First-principles data

Q: What does hybrid DFT (HSE06) give for KNbMoO6 in R3m?
A: The calculated band-gap energy is 3.22 eV.

Task: estimate the PBEsol with the coupling to phonons result for SrGeH in Cmcm.
Answer: Sommerfeld coefficient 2.74 mJ/(mol K²)

Q: What does DFT (PBEsol) give for Cs2Na3(CN2)2(N3) in Fmm2?
A: The volume is 16.1 Å³/atom.

Task: estimate the hybrid DFT (HSE06) result for BaInGeH in P3m1.
Answer: calculated lowest direct bandgap 0.79 eV

Task: estimate the DFT (r2SCAN) result for TaAu2 in Immm.
Answer: heat of formation -0.06 eV/atom

Q: What does DFT (r2SCAN) give for LiOsAl2 in Fm-3m?
A: The D_calc is 7.69 g/cc, the decomposition energy (negative if stable) is 53 meV/atom, the cohesive energy per atom is 4.64 eV/atom and the DOS at the Fermi level is 0.35 per eV per atom.

Q: What does r2SCAN+rVV10 give for Zn2SnSe4 in I-4?
A: The heat of formation is -0.64 eV/atom.

Task: estimate the DFT (r2SCAN) result for Sr2AlSbO6 in P-3m1.
Answer: volume 12.2 Å³/atom

Task: estimate the DFT (r2SCAN) result for MgCo4Ge6 in I-42m.
Answer: spin polarization of the current (negative for minority spin) 0.0 %, lowest plasma frequency ω_p along any direction 1.77 eV, max. eigenvalue of the ω_p tensor 3.25 eV, electron mean free path–resistivity product λρ_0 28.7 10⁻¹⁶ Ω m², best-axis resistivity scaling figure of merit ρ_0 × λ 22.5 10⁻¹⁶ Ω m² and resistivity times electron mean free path along the axis where the product is largest 64.4 10⁻¹⁶ Ω m²

Q: What does r2SCAN, from the Fermi surface give for Zr3Ga5 in Cmcm?
A: The ⟨ħω_p⟩ is 3.09 eV.

Task: estimate the DFT (r2SCAN) result for LiMgSb in F-43m.
Answer: D_calc 3.99 g/cc, cohesive energy per atom 2.39 eV/atom and DOS at the Fermi level 0.172 per eV per atom

Q: What does r2SCAN+rVV10 with independent particles and HSE06's gap give for Cs2Sn2S5 in P-43m?
A: The ε_∞ (IPA) is 3.81, the Abbe number (ν_d) is 13.3, the polarization-dependent absorption edge shift is 0.00 eV, the theoretical maximum solar cell efficiency for a film 500 nm thick is 1.9 % and the optical absorption coefficient α at 589 nm is 0.00 per μm.

Q: What does phonons alone in PBEsol, at 300 K give for MgPdAs in F-43m?
A: The electron mean free path λ (300 K) is 5.7 nm.

Q: What does DFT (r2SCAN) give for Rh3In2S2 in R-3m?
A: The net spin moment is 0.00 Bohr magnetons per atom.

Task: estimate the DFT (r2SCAN) result for Rh3H8 in I4/mmm.
Answer: heat of formation -0.03 eV/atom

Task: estimate the r2SCAN+D4 result for ScOF in R-3m.
Answer: total (electronic + ionic) dielectric constant 16.5